Calculated properties

Within r2SCAN+D3(BJ), HfPt2S2Se4 [P3m1, #156] is found to have a calculated band gap of 0.49 eV.

Mn2Fe3Pt5 [P4/mmm] was studied in MACE-MPA-0 (machine-learned potential) (remark: not the ground state), where its volume equals 14.4 Å³/atom.

Pd3Si4 [C2/m, #12] (under biaxial strain of -1% in the (001) plane) was studied in DFT-r2SCAN, where its volume equals 15.6 Å³/atom.

Within MEAM (force field), CrMn2Fe [Fm-3m, #225] (remark: without LO-TO splitting) is found to have a top optical phonon of 219 cm-1.

Zr2Mo3WO16 [P1, #1] (under biaxial strain of -1% in the (001) plane) was studied in DFT-r2SCAN, where its volume equals 12.9 Å³/atom.

Within DFT-HSE06, β-tin monosulfide (under biaxial strain of +2% in the (001) plane) is found to have a longest distance from Sn to its first shell of neighbours of 2.917 Å and a strain normal to the (001) plane of -1.004 %.

Within DFT-r2SCAN, ordered ZrTe0.5Se0.5 [P-1, #2] is found to have an energy of formation of -1.20 eV/atom.

Within LDA (VWN), KRbLa2O4 [P-6m2, #187] (remark: doubtful) is found to have a mean electron mass of 0.53 m_e.